Computed values

Task: estimate the r2SCAN meta-GGA result for Zr3Ni4Ge4 in Immm (+1.5% shear strain between [100] and [010]).
Answer: density of states within about 0.4 eV of the Fermi level 0.404 states/eV per atom, energy relative to the unstrained cell 1.213 meV/atom and shear stress 1.727 GPa

Q: What does DFT-LDA give for ordered W0.6Mo0.4 in #69 (+1.5% axial strain in the [001] direction)?
A: The density of states within about 0.2 eV of the Fermi level is 0.547 states/eV per atom and the uniaxial stress, positive in tension is 5.434 GPa.